mBEEF run on SrZrGeO5 in #15, neutral Li_i, supercell size: 32 atoms, reference: pure elements (remark: doubtful: it includes the strain energy of another functional's geometry) finished: formation energy E_f = 0.95 eV
DFT-HSE06 run on Ca3PdIn3Ge2 in #157, neutral V_Ge, supercell size: 27 atoms, reference: pure elements (remark: doubtful: it includes the strain energy of another functional's geometry) finished: formation energy E_f = 1.12 eV
optB88-vdW run on NiCu5 in #38, neutral V_Cu (site 3 of 5), 36-atom supercell, Ni-rich conditions (remark: doubtful: it includes the strain energy of another functional's geometry) finished: formation energy E_f = 0.77 eV
DFT-HSE06 run on ordered GeS0.5Se0.25Te0.25 in #160, neutral S_Se, supercell size: 32 atoms, reference: pure elements (remark: doubtful: it includes the strain energy of another functional's geometry) finished: formation energy E_f = 0.08 eV
DFT-PBEsol run on Ir8Pt in #139, neutral O_i, 27-atom supercell, Ir-rich conditions finished: formation energy E_f = 2.87 eV
DFT-r2SCAN run on NbWRuCo5 in #25, neutral V_W, supercell size: 32 atoms, reference: pure elements finished: formation energy E_f = 3.57 eV
MACE-MPA-0 (machine-learned potential) run on Y3Sc2In3N8 in Cm, neutral N vacancy (site 4 of 8), 32-atom cell, from the pure elements finished: formation energy E_f = 1.98 eV
DFT-HSE06 run on Ba2MgAg3Sn4 in P-4m2, neutral Mg-on-Ag antisite (5-fold site), 30-atom cell, from the pure elements (remark: doubtful: it includes the strain energy of another functional's geometry) finished: formation energy E_f = -0.13 eV
DFT-PBEsol run on MgTa2Pd9 in P4/mmm, neutral Ta-on-Pd antisite (site 3 of 4), 24-atom cell, from the pure elements finished: formation energy E_f = 1.17 eV
BEEF-vdW run on Au7GaSn2Sb2 in #139, neutral Ga_Au (10-fold site), supercell size: 24 atoms, reference: pure elements (remark: doubtful: it includes the strain energy of another functional's geometry) finished: formation energy E_f = -0.10 eV
PET-OMat-S (machine-learned potential) run on Y3Sc5N8 in #10, neutral Sc_Y (site 3 of 3), supercell size: 32 atoms, reference: pure elements finished: formation energy E_f = -0.43 eV
PET-OMAD-S (machine-learned potential) run on 1T-PdSe2 in #164, neutral V_Pd, 27-atom supercell, Se-rich conditions (remark: doubtful: it includes the strain energy of another functional's geometry) finished: formation energy E_f = 1.63 eV